Calculated properties

Mn4Ir7Ge6 [Im-3m] by r2SCAN → energy of formation -0.4 eV per atom
Ho₂ScHfRe₆Os₂ [P3m1, no. 156], (011̄3) face by PBEsol → surface energy 2.7 J/m²
Mg₂Al₂Se₅ [R3̄m, no. 166] by r²SCAN+rVV10 → shear modulus 23 GPa, Young's modulus 58 GPa
LuBi2InS6 [Pmn21] by HSE06 → calculated least direct gap 2.28 eV, calculated band gap with spin-orbit coupling 1.84 eV
CaBe2N2 [I4/mcm] by r2SCAN → energy of formation -1.3 eV per atom
BaHf6N9 [R-3], (0001) surface by r2SCAN → work function 2.8 eV
tritin tetroxide [P2₁/c, no. 14] by r2SCAN → energy of formation -1.6 eV per atom
potassium tetratungstate [P3̄, no. 147], (101̄0) face by r2SCAN → surface energy 0.7 J/m²
Sc₃Ge₆SbTe₁₂ [P1̄, no. 2] by r²SCAN+rVV10 → volume 29 Å³ per atom
Mn₄Pd [Immm, no. 71] by r2SCAN → largest atomic moment 3.94 μB, magnetisation 0.00 T, size of the spin polarisation at Fermi level 0.00 %, lead of parallel spins over the best other order -230 meV per magnetic atom
AuReN2 [P63/mmc] by r2SCAN → bulk modulus 275 GPa
NaYP2S6 [P-1], (011) surface by r2SCAN → semilocal electron affinity 3.15 eV, semilocal ionisation energy 6.07 eV